Computed values

1. α-cristobalite SiO2(101) with 4.9 OCH3 per nm², surface C atom (bonded to 3 H, and to C of the adsorbate; 1.7 Å above the adsorbate-free surface's top heavy atom) beside reacted GaMe3 (split into C2H6Ga (on O) and C2H6 (with CH3 from the slab, with no bond to the surface)), coverage 0.61 per nm²: HSE06 ΔSCF on r2SCAN+rVV10 geometries (remark: its lab check passed, but had no case like this; other products may be lower) E$_B$(C 1s) (adsorbate-free surface E$_{vac}$ = 0, calibrated to one experimental line) 289.63 eV
2. gadolinium-doped HfO$_2$, antipolar orthorhombic phase (Pbca), 12.5% of cation sites doped, 3.12% of oxygen sites vacant as compensation, clamped to the polar phase's (001) plane at -2% biaxial strain, in its own lowest orientation, one quasi-random Hf28Gd4O62 cell: DFT (LDA) (remark: not checked against measurements) ΔE vs. polar Pca21 film -33.2 meV per formula unit
3. substitutional Al on an Zr site near the amorphous ZrO$_2$/amorphous Al$_2$O$_3$ interface, 0.7 Å into the amorphous ZrO2 from interface 1, at a site bonded to 7 O, Fermi level at the VBM of amorphous ZrO2, against fcc Al and hcp Zr: DFT-HSE06 (remark: one site in one model; not converged with the cell's size; a hybrid's energy for a metal is a doubtful reference; not checked against measurements) E^f (q = 0) 3.78 eV
4. Si solute at the Σ = 7 (111) twist boundary in face-centred cubic Cu, substituting for Cu, 2.58 solute atoms per nm²: LAK + Landauer transport (remark: the same calculation in r2SCAN missed its lab check on pure metals' clean boundaries; the solute changed the boundary's structure; may not be converged) excess specific resistance relative to the clean boundary 0.074 fΩ m², specific resistance (resistance × area) 0.179 fΩ m², mean probability of electron backscattering at the interface 16.6 %, conductance per area from the Landauer formula 0.9293 ×10¹⁵ S/m²
5. hydrolysis of SiH(GeH$_3$)$_2$–GeH$_3$ (a cluster mimicking SiGe) at the Si–Ge bond promoted by NH$_3$(aq), 3 further explicit waters, etchant at 1 mol/L, an alternative to the lowest path found, associative path: PBE0-D3(BJ)/SMD//B3LYP-D4 (remark: this method missed its lab check; rough, as a constrained structure stands in for a saddle; a structure keeps a stray imaginary mode; ωB97M-V's barriers for Ge and SiGe are far above those from measured etch rates) activation free energy at 25 °C (largest rise from the reactants or any earlier minimum) 91.2 kJ mol⁻¹
6. gas-phase oxidative addition IrCp + CH3CH2I → Ir(C2H5)CpI: ωB97X-D3(BJ) Hirshfeld charge on Ir in the product 0.14 e
7. a bilayer of HfSSe (Se-Hf-S from the bottom) on HfSe2 sliding from AbC AbC to AbC BcA stacking, sites lettered from the bottom, anions in capitals, strained to a common lattice: HSE06-D3(BJ) on r2SCAN+rVV10 geometries (remark: not checked against measurements) change in the electrostatic potential rise from the vacuum below to the vacuum above -0.8 mV, switchable P_2D (half the absolute change in vertical dipole per area) 0.004 pC/m
8. wurtzite aluminum nitride (P6$_3$mc, no. 186), Hf$_{Al}$ defect, charge 0, spin 1/2, about Cs symmetry, nucleus: N with 3 Al at 1.87 to 1.90 Å and 1 Hf at 2.10 Å, 2.1 Å from the atom with the most spin: PBEsol on HSE06 geometries C$_Q$(¹⁴N) -0.59 MHz, spin density integrated over the atom's Voronoi cell 0.045 electrons
9. amorphous In2O3, O atom (of a hydroxyl; neighbours In at 2.20 Å (which has 6 O), In at 2.26 Å (3 O), In at 2.44 Å (6 O); H at 0.973 Å; 0.97 Å from the defect) at interstitial H (charge -1; as a hydroxyl; nearest metals In at 2.6 Å, In at 2.7 Å, In at 2.8 Å, In at 3.5 Å and In at 3.6 Å): r2SCAN ΔSCF (remark: a learned potential made the glass; the structure isn't a minimum in HSE06; it may ionize in a larger cell; metals trap two of the electrons, and in HSE06 such forms are almost never as stable as charge +1; includes a lasting rearrangement of the glass; without the cell's charged background, about 0.2 eV higher per unit of positive charge) XPS chemical shift ΔE$_b$ of the O 1s level relative to its mean in the defect-free film 1.95 eV
10. the reaction CH3* → CH2* + H* on Al-terminated γ-TiAl(110) precovered with 10.2 CH3 per nm², 1.37 nm² cell: rev-vdW-DF2 (remark: the layer has a lower arrangement that the search missed; the surface itself rearranges; counts from the reactant's rearranged layer; the top may be too high, as its layer is in a higher form than the reactant's; may include a further rebuilding of the surface) d$_{TS}$(C-H), breaking bond 1.60 Å, ν$_{imag}$ of the transition state (magnitude, slab frozen) 898 1/cm, net adsorbate charge at the transition state from Bader analysis -1.60 e, ZPE correction to E$_a$,fwd -0.18 eV
11. gas-phase ligand exchange NiCl2 + SiH3N(CH3)2 → Ni(N(CH3)2)Cl + SiH3Cl: PW6B95-D3(BJ)//ωB97X-D3(BJ) (remark: not checked against measurements; the saddle lies below the separated products) activation enthalpy at 298 K relative to the separated reactants on the triplet surface 0.3 kJ mol⁻¹
12. SiH$_3$CH$_3$* → SiH$_2$CH$_3$* + H* on Si-terminated IrSi(011) (b < a < c) with 7.6 Si nm⁻² preadsorbed, 1.57 nm² cell: RPBE//rev-vdW-DF2 transition-state energy relative to the separately adsorbed products 1.23 eV, transition-state energy referenced to the vapor-phase reactant 0.55 eV